We ran r²SCAN on a (100) surface slab of Al3IrLa (approximately 9 Å thick, with Ga on the outermost Al sites) and found that its electron work function is 3.88 eV. When SnMnSb2O8 (Cmmm, orthorhombic) is calculated with GGA-PBEsol (remark: not the ground state), the electronic density of states near the Fermi level (within about 0.4 eV) is 0.182 states/eV per atom, the spin polarization near the Fermi level is 64.84 % and the highest spin moment of any atom is 3.888 Bohr magnetons. When Se substituting for N in YWN3 (R3c) (1 in 24) is calculated with r²SCAN+D3(BJ), the net spin magnetisation per cell is 1 Bohr magnetons and the highest spin moment of any atom is 0.185 Bohr magnetons. When the (110) surface of Fr2TlAlF6 (Fm-3m) (12.9 Å film) is calculated with r²SCAN+D3(BJ), the ionisation energy is 6.99 eV.